Calculated properties

Compound	Space group	System	Functional	Remark	Result
Sc6TeSe	Amm2	-	DFT (r2SCAN)	-	cell volume per atom 22.5 Å3/atom
Ga₃InSe₄	P2/m	2D form, 1-layer-thick film	rVV10	-	electron band mass 0.15 m₀
AlNiHf(101̄0) surface	P6̄2m	11.8 Å thick layer	PET-OMat-S (machine-learned potential)	-	surface energy per unit area 2.08 J/m2
Zn₂Hg₂CdTe₅(010) surface	R3m	6.7 Å thick layer	hybrid DFT (HSE06)	-	computed lowest direct bandgap 1.918 eV
CuCo₄Se₈(001) surface	F4̄3m	9.8 Å thick layer	vdW-DF3-opt2	doubtful: it includes the strain energy of another functional's geometry	surface energy per unit area 0.57 J/m2
NiCo₈Zr₃	Cm	neutral Co vacancy (VCo) (site 2 of 4), supercell of 36 atoms	BEEF-vdW	-	N(E) within ~0.4 eV of EF 1.288 states/eV per atom; spin polarisation in the vicinity of the Fermi level -50.03 %; net magnetic moment of the simulation cell (spin only) 22.01 μB; largest single-site spin moment (m_max) 1.333 μB
BiScCa₂O₆(010) surface	P2₁/c	11.5 Å thick layer	hybrid DFT (HSE06)	-	computed bandgap energy 2.85 eV
Co₆Ti₇(101̄1) surface	R3̄m	8.3 Å thick layer	vdW-DF-C09	-	N(E) within ~0.2 eV of EF 1.385 states/eV per atom
Ga₂AsSb(100) surface	Pmn2₁	4.2 Å thick layer	HISS	-	CBM depth below vacuum 3.63 eV
Ru₅NbTi₄(110) surface	P4/mmm	4.3 Å thick layer	hybrid DFT (HSE06)	-	N(E) within ~0.2 eV of EF 0.501 states/eV per atom
Ti₃TaSi₂Ge₂	Pmm2	neutral Ta antisite on the Ge site (TaGe) (site 1 of 2), 32-site supercell, all Δμ = 0 relative to the elemental phases	PET-OMAD-S (machine-learned potential)	-	formation energy 0.71 eV
α-nickel(II) molybdate	-	As-on-Ni substitution (AsNi) (site 2 of 2), 1/4 substitution	DFT (PBEsol)	-	net magnetic moment of the simulation cell (spin only) 5 μB; largest single-site spin moment (m_max) 1.423 μB